A neutral vacancy on the molybdenum sublattice in tetragonal MoNi2Pt in No. 139 (32-atom cell) was studied in DFT (PBEsol), where its density of states within about 0.4 eV of the Fermi energy equals 0.877 states/eV per atom.

A thin film exposing the (101) face of B2Co2Gd (about 10 Å thick, with Ir for the outermost Co) was studied in HSE06 hybrid DFT, where its net magnetization equals 1.44 μ_B/atom.

Within r2SCAN+SOC, tetragonal AgBaGaMg2 in No. 107 is found to have a density of states within about 0.4 eV of the Fermi energy of 0.600 states/eV per atom.

The (100) face of orthorhombic RhSiTi in No. 62 (6.2 Å film) was studied in r2SCAN meta-GGA, where its density of states within about 0.2 eV of the Fermi energy equals 0.575 states/eV per atom.